Computed values

crystal & space group & system & theory & remark & result \\
\hline
amorphous In-Zn-O with In:Zn = 1:2 & - & In atom (bonded to 5 O; to 6 O without the defect; 2.65 Å from the defect) at an O vacancy with two H 4.3 Å away (charge 0; as two H on metals; the missing O was bonded to 4 In; the metals nearest to the vacant site are In at 2.2 Å, In at 2.7 Å, In at 2.7 Å, In at 2.9 Å and Zn at 3.0 Å) & DFT-r2SCAN & such values missed their lab check, which had only other elements; a learned potential made the glass; includes a lasting rearrangement of the glass & ¹¹⁵In NMR quadrupolar coupling parameter C_Q 343 MHz; electric field gradient asymmetry parameter 0.25 \\
corundum (alumina) & - & hafnium incorporated on the aluminum sublattice adjacent to fluorine incorporated on the oxygen sublattice (Hf(Al)–F(O)), charge +1, spin 1/2, about C1 symmetry, nucleus: F with 2 Al at 1.77 to 1.96 Å and 1 Hf at 2.10 Å, part of the defect, 2.1 Å from the atom with the most spin & DFT-HSE06 & in a test radical the isotropic part was over 25% off the all-electron value & Fermi contact hyperfine constant for ¹⁹F 314 MHz; anisotropic ¹⁹F hyperfine constant b (A∥ = a + 2b) 80.5 MHz \\
beta-silicon nitride & - & silicon-on-nitrogen antisite adjacent to magnesium incorporated on the silicon sublattice (Si(N)–Mg(Si)), charge 0, spin 1/2, on the N site with 3 Si at a mean 1.73 Å, about Cs symmetry, nucleus: Si with 3 N at 1.87 to 1.99 Å, part of the defect, 4.6 Å from the atom with the most spin & r²SCAN on HSE06 geometries & the isotropic part lacks core polarization & isotropic hyperfine constant a(²⁹Si) -0.50 MHz; b(²⁹Si) (A∥ = a + 2b) 0.17 MHz \\
HNMe2 adsorbed on InP(100)-(2×2), ending in P dimers with one H each & - & coverage 0.72 × 10¹⁴ cm⁻², molecular state & r²SCAN+rVV10 & - & Bader charge on the adsorbate (net, positive for electron loss) 0.05 e; vacuum-level change caused by the adsorbate -0.45 eV \\
hydroxylated monoclinic HfO2(-111), with 2.3 terminal OH and 2.3 bridging OH per nm² & - & surface Hf atom (bonded to 6 O, and to Cl of the adsorbate; 1.9 Å below the adsorbate-free surface's top heavy atom; one of 2 alike) beside intact adsorbed SnCl4, coverage 0.76 per nm² & HSE06 ΔSCF on r²SCAN+rVV10 geometries & its lab check passed, but had no case like this; its calibration, in a metal, may not carry over; a bond of the surface opens; less sure for a transition metal in a compound & Hf 4f7/2 core-level binding energy (CLBE, from the surface's pre-adsorption vacuum level, aligned to one measured peak) 21.32 eV \\
amorphous In-Zn oxide (In:Zn = 1:1) & - & O atom (neighbours In at 2.03 Å (which has 5 O), In at 2.12 Å (5 O), In at 2.20 Å (6 O); 2.98 Å from the defect) at interstitial H (charge -1; as H on metal; nearest metals In at 1.8 Å, Zn at 2.6 Å, In at 3.1 Å, Zn at 3.1 Å and Zn at 3.1 Å) & r²SCAN ΔSCF & not checked against measurements; a learned potential made the glass; usually not the lowest form at this charge; without the cell's charged background, about 0.2 eV higher per unit of positive charge & O 1s binding energy relative to the average for oxygen in the defect-free film -0.61 eV \\
amorphous Si3N4 with one added Pd atom & - & charge state +1, E_F at midgap, averaged over the lowest-energy site of each cell & DD-PBE0 on r²SCAN geometries & not checked against measurements; a learned potential made the glass; the guest binds to a flaw of the glass in some cells & E_sol vs. isolated Pd atom -1.41 eV \\
otherwise hydrogen-terminated Si(110) surface & - & reaction Cl* + H* → HCl(g) (recombinative desorption) at two top atoms that face each other across a trough (Ge-Cl and Ge-H), surface cell area 1.25 nm² & RPBE//r²SCAN+rVV10 & not checked against measurements & reaction energy to the separated products 1.85 eV \\
aqueous cleavage of the Si-As bond of SiF3-AsH2 (a cluster model of arsenic-doped silicon) by HF & - & explicit solvation by 3 further H2O, 1 mol dm⁻³ etchant, by an associative mechanism & PBE0-D3(BJ)/SMD//B3LYP-D4 & this method missed its lab check & ΔG_RC relative to isolated reactants (T = 25 °C) 39.1 kJ mol⁻¹; free energy of intermediate 1 (adduct) at 25 °C with respect to the separated reactants 10.6 kJ mol⁻¹; ΔG‡(TS2) with respect to the separated reactants for Si–O bond formation at 25 °C 49.9 kJ mol⁻¹; Gibbs free energy change from the separated reactants to the second intermediate, an adduct, at 25 °C 48.2 kJ mol⁻¹; free energy of the third transition state (Si-As bond breaking with hydrogen transfer) with respect to the isolated reactants at 25 °C 44.2 kJ mol⁻¹ \\
amorphous Ga-Zn-O with Ga:Zn = 2:1 & - & O atom (bonded to 2 Ga and 1 Zn; 1.65 Å from the defect) at interstitial H (charge -1; as a hydroxyl; nearest metals Ga at 2.5 Å, Zn at 2.5 Å, Ga at 2.5 Å, Ga at 2.7 Å and Ga at 2.8 Å) & LAK on r²SCAN geometries & such values missed their lab check; a learned potential made the glass; metals trap two of the electrons & ¹⁷O quadrupolar coupling constant C_Q -3.95 MHz \\
splitting of surface-bound N2H4 into 2 surface-bound NH2 fragments on molybdenum(321) with a pre-existing iodine coverage of 6.3 atoms per nm² & - & 1.11 nm² surface supercell & harmonic transition-state theory on optB88-vdW//rev-vdW-DF2 & the same calculation in rev-vdW-DF2 missed its lab check on clean surfaces' barriers; the barrier may be too high, as the path starts above the reactants' lowest state; any barrier to entering the layer is left out & log10 of the probability of reaction per impinging gas molecule at 300 °C, provided the layer does not block it 0.0 \\
bilayer of WSiGeN4 (N-Si-N-W-N-Ge-N from the bottom) on WSiGeN4 (N-Ge-N-W-N-Si-N from the bottom) sliding from AbBcBbA BcCaCcB to AbBcBbA CaAbAaC stacking & - & stacking sequence read from the bottom up, capital letters denote anions & rev-vdW-DF2 & not checked against measurements & shear domain-wall energy per unit length in the FK model 1.585 eV/nm; tensile domain-wall energy per unit length in the FK model 2.658 eV/nm; tensile domain wall width (Frenkel-Kontorova model) 11.45 nm \\
aqueous cleavage of the B-O bond of BF2-OSi(OH)3 (a cluster model of borosilicate glass) by HO2⁻ (keeping its O-O bond) & - & explicit solvation by 3 further H2O, 1 mol dm⁻³ etchant, by an associative mechanism & ωB97M-V/C-PCM//B3LYP-D4 & this method missed its lab check; in ωB97M-V/SMD it lies below a neighboring minimum, so is no barrier from that side & G(TS2) − G(separated reactants) for H transfer at 25 °C -49.5 kJ mol⁻¹ \\
anatase TiO2(001) with a terminal hydroxyl coverage of 4.7 OH/nm² & - & reaction O-H* + Zr(NMe2)4 → O-Zr(NMe2)3* + HNMe2 (first ligand exchange), surface cell area 1.28 nm² & r²SCAN+rVV10 & other bonds change too & zero-point correction to ΔE_rxn, from the separated reactants to the separated products 0.06 eV \\
aluminum nitride & P63mc & ordered alloy formed by replacing 1 out of every 8 Al atoms with Be, wurtzite, charge-neutral Al7BeN8 supercell, space group P3m1, uniaxial tension along [0001], other stress components relaxed & DFT-r2SCAN & the cell distorts with no load, and only one orientation of that was followed & σ_true (tension, ε = 15%) 33.9 GPa; σ_true (tension, ε = 16.5%) 34.5 GPa; σ_true (tension, ε = 17.5%) 34.3 GPa; σ_true (tension, ε = 18.8%) 33.1 GPa; σ_true (tension, ε = 20%) 29.7 GPa \\
amorphous In-Ga-Zn oxide (In:Ga:Zn = 1:2:1) & - & O atom (neighbours In at 2.12 Å (which has 5 O), In at 2.18 Å (5 O), In at 2.19 Å (5 O), In at 2.23 Å (6 O); 2.71 Å from the defect) at an O vacancy (charge +2; the missing O was bonded to 2 In, 1 Ga and 1 Zn; nearest metals In at 2.3 Å, In at 2.5 Å, Ga at 2.5 Å, Zn at 2.5 Å and In at 3.3 Å), 1 eV broadening, energy scale calibrated to ZnO's measured peak & LAK with a full core hole on r²SCAN geometries & such values missed their lab check; a learned potential made the glass & leading-edge position of the O K-edge XAS at σ_abs = 0.25 Mb 531.26 eV; intensity-weighted mean energy of the O K-edge absorption (528–548 eV) 538.13 eV; energy of the 1st of 3 peaks in the oxygen K-edge X-ray absorption spectrum 532.5 eV; energy of the 2nd of 3 peaks in the O K-edge XANES 533.8 eV; O K-edge absorption peak energy (3rd of 3 peaks) 541.1 eV \\
reactant complex of the gas-phase abstraction Ir(Me-amd)(CO)2 + CH3 → Ir(CH3NC(CH3)NCH2)(CO)2 + CH4 & - & doublet; Me-amd: N,N'-dimethylacetamidinate & ωB97X-D3(BJ) & - & molar entropy at 298 K and 1 bar referenced to the isolated reactants -95.7 J/(mol K); sum of Hirshfeld atomic charges Σq over the fragment from reactant 1 0.00 e; integrated spin density on the atoms of reactant 1 0.03 \\
gaseous CF3CH2CH3 & - & name: 1,1,1-trifluoropropane & binary-encounter-Bethe (BEB) theory on G0W0 levels//ωB97X-D3(BJ) & not checked against measurements & 200 eV total electron ionisation (EI) cross-section 8.99 Å²; 500 eV total electron ionisation (EI) cross-section 5.72 Å²; 1000 eV total electron ionisation (EI) cross-section 3.58 Å² \\
F⁻-induced scission of the Zr–O bond of Zr(OSiH3)2(OH)-OSiH3 (a model cluster for Zr silicate) in water & - & 3 additional explicit water molecules, 1 M etchant, pathway in which the metal first binds the incoming group & r²SCAN-D4/SMD//B3LYP-D4 & this method missed its lab check; the change with temperature is unreliable; the metal has fewer neighbors than in many solids, so may react far more easily than its film; the metal may hold too few waters; ωB97M-V's barriers on metals are below measured ones; forms with a further bridge, which can be much lower, were left out & per-bond log10 TST rate (rate in s⁻¹) for 1 M etchant at T = 80 °C 5.2 \\
clean Re(0001) & - & ordered monolayer of the thiol C10H5F17S (R-SH → RS* + ½ H2, R = 1H,1H,2H,2H-perfluorodecyl) & rev-vdW-DF2 & not checked against measurements; a small difference, which magnifies errors & energy change per molecule added on taking the packing density from 2.54 to 3.05 per nm² (negative if energy is released) -3.2 eV; energy change per molecule added on taking the packing density from 3.05 to 3.81 per nm² (negative if energy is released) -2.4 eV \\
clean Ir(111) & - & surface Ir atom (bonded to 9 Ir, and to Cl and W of the adsorbate; 0.1 Å above the adsorbate-free surface's top heavy atom; one of 2 alike) beside the adsorbed product of the step WCl4* → WCl3* + Cl* (earlier: WCl5 dissociates at its bond to Cl), adsorbed at an areal density of 0.98/nm² & PBEsol ΔSCF on r²SCAN+rVV10 geometries & its lab check passed, but had no case like this; the product may have lower forms & binding energy of the Ir 4f7/2 photoemission line (zero at the Fermi level, calibrated using one measured line) 60.53 eV; Ir 4f7/2 relative binding energy (substrate line set to zero) -0.28 eV \\
amorphous In-Ga-Zn oxide (In:Ga:Zn = 2:3:1) & - & O atom (bonded to 3 Ga; 3.03 Å from the defect) at an O vacancy with one H 2.5 Å away (charge -1; as H on metal; the missing O was bonded to 2 Ga and 1 Zn; the metals nearest to the vacant site are Ga at 1.4 Å, Zn at 1.6 Å, Ga at 2.9 Å, Ga at 3.4 Å and Zn at 3.4 Å) & DFT-r2SCAN & such values missed their lab check; a learned potential made the glass; metals trap two of the electrons, and in HSE06 such forms are almost never as stable as charge +1 & ¹⁷O quadrupolar coupling constant C_Q 4.24 MHz; electric field gradient asymmetry parameter 0.42 \\
AlN (P63mc) with B on 2.78% of the Al sites (1.3×10²¹ cm⁻³) & - & periodic array of neutral dopants, at the undoped r2SCAN lattice, no spin-orbit coupling & HSE06 on r²SCAN geometries & this method missed its lab check & calculated bandgap shift upon doping, measured between the host-like band edges -0.125 eV \\
Ta(NtBu)(NEt2)3 adsorbed on hydroxylated bixbyite In2O3(111), with 3.4 bridging OH per nm² & - & coverage 0.56 × 10¹⁴ cm⁻², molecular state & RPBE-D3//r²SCAN+rVV10 & not checked against measurements & energy of adsorption, negative when adsorption is favorable -1.35 eV \\
gaseous BMe2Et & - & name: ethyldimethylborane & binary-encounter-Bethe (BEB) theory on Hartree-Fock orbitals with an ωB97M-V threshold & this method missed its lab check & maximum total electron-impact ionization cross section 13.4 Å² \\
amorphous Ga-Zn-O with Ga:Zn = 1:5 & - & O atom (neighbours Zn at 1.89 Å (which has 4 O), Zn at 1.89 Å (4 O), Zn at 1.94 Å (4 O); 2.55 Å from the defect) at interstitial H (charge -1; as H on metal; nearest metals Zn at 1.6 Å, Zn at 1.7 Å, Zn at 2.4 Å, Zn at 2.4 Å and Zn at 3.0 Å) & LAK ΔSCF on r²SCAN geometries & not checked against measurements; a learned potential made the glass; usually not the lowest form at this charge; without the cell's charged background, about 0.2 eV higher per unit of positive charge & O 1s binding energy relative to the average for oxygen in the defect-free film -1.03 eV \\
ZnO(10-10) (wurtzite), fluorinated, 11.9 F per square nanometre & - & surface Zn atom (bonded to O and 2 F, and to O of the adsorbate; 0.9 Å below the adsorbate-free surface's top heavy atom; one of 2 alike) beside reacted acetylacetone (enol) (split into C5H7O2 (on Zn) and H (on O)), adsorbed at an areal density of 0.75/nm² & r²SCAN on r²SCAN+rVV10 geometries & the surface is metastable, as it has a lower form; other products may be lower & Bader atomic charge q(Zn) in the electronic ground state 1.43 e; net Bader charge of the core-ionized zinc atom, core-hole charge included 2.02 e; spread of initial-state Zn 2p3/2 binding-energy shifts over like sites (maximum minus minimum) 0.10 eV \\
the aqueous cleavage of the Si-O bond of Si(OH)3-OSiH3 (a cluster model of SiO2) by water (helped by H3PO4) & - & 3 further explicit waters, etchant at 1 mol/L, associative path & LC-ωPBE-D3(BJ)/SMD//B3LYP-D4 & this method missed its lab check & ΔG(INT3, adduct) vs. separated reactants at 25 °C 67.2 kJ mol⁻¹ \\
carbon interstitial (C_i) in the vicinity of the Al2O3–4H-SiC(0001) interface & - & 0.6 Å into the amorphous Al2O3 from interface 2, the C face, (000-1), of 4H-SiC against Al2O3, bonded to 1 C + 1 O at charge +2, bonded to 1 Al + 1 C + 1 O at charge -4, Fermi level at the VBM of 4H-SiC, against graphite & DFT-r2SCAN & one site in one model; includes a wider rearrangement of the stack; not converged with the cell's size; not checked against measurements & ΔE_f, charge state -2 3.05 eV; ΔE_f, charge state -3 4.47 eV; ΔE_f, charge state -4 5.62 eV \\
bare MgO(100) & - & Si atom (bonded to 2 H and 2 N, and to O of the surface) of intact adsorbed SiH2(NHtBu)2, coverage 0.71 per nm² & PBEsol ΔSCF on r²SCAN+rVV10 geometries & its lab check passed, but had no case like this & Si 2p3/2 core-level binding energy (CLBE, from the surface's pre-adsorption vacuum level, aligned to one measured peak) 105.41 eV \\
TiAlN2 (titanium aluminum nitride) & I41/amd & bromine trapped by the aluminum vacancy, Br coordinated by 6 N + 3 Ti + 1 Al, one Ti relocated to an Al site & RPBE on rescaled r²SCAN geometries & not checked against measurements; the small cell strains the interstitial, raising its energy; the lone vacancy reconstructs, with one Ti atom moved from its own site to a site of Al & binding energy of interstitial bromine to the vacancy excluding ZPE (positive for attraction) 1.92 eV; trapping energy of interstitial bromine at the vacancy (positive if trapping is favourable, including r2SCAN zero-point energy) 1.92 eV \\
amorphous In-Ga-Zn oxide (In:Ga:Zn = 10:1:1) & - & O atom (neighbours Zn at 1.96 Å (which has 4 O), In at 2.15 Å (5 O), In at 2.27 Å (6 O), In at 2.33 Å (6 O); 2.14 Å from the defect) at an O vacancy (charge +2; the missing O was bonded to 2 In and 2 Zn; nearest metals Zn at 2.2 Å, In at 2.3 Å, In at 2.5 Å, Zn at 2.5 Å and In at 3.4 Å) & LAK ΔSCF on r²SCAN geometries & not checked against measurements; a learned potential made the glass; without the cell's charged background, about 0.2 eV higher per unit of positive charge & O 1s binding energy relative to the average for oxygen in the defect-free film -0.04 eV \\